First-principles data

Crystal  Symmetry  Functional  Result
SnGeO3  R3m  PBEsol  enthalpy of formation -1.41 eV/atom
Nb3Ta2Zr  P4/mmm  MS1  mean atomic volume 18.6 Å^3/atom